DFT-PBEsol run on rhombohedral WRu (space group R3̄m), (112̄0)-oriented surface, t_film = 6.9 Å finished: mean distance to the nearest neighbour = 2.603 Å, distance between the film's outermost nuclei = 5.209 Å, shortest distance between two atoms = 2.558 Å
DFT-PBEsol run on C54 TiGe₂, (001)-oriented surface, t_film = 10.9 Å finished: mean distance to the nearest neighbour = 2.613 Å, distance between the film's outermost nuclei = 8.975 Å, shortest distance between two atoms = 2.563 Å
PBE+D3(BJ) run on rhombohedral SbVC₂ (space group R3m), nanosheet, 1-layer-thick film finished: mean distance to the nearest neighbour = 2.000 Å, height between the outermost atoms = 3.417 Å, lattice constant a = 3.279 Å
DFT-PBE run on orthorhombic MnVO₄ (space group Pmn2₁), (100)-oriented surface, t_film = 7.2 Å finished: mean distance to the nearest neighbour = 1.767 Å, distance between the film's outermost nuclei = 8.233 Å, shortest distance between two atoms = 1.597 Å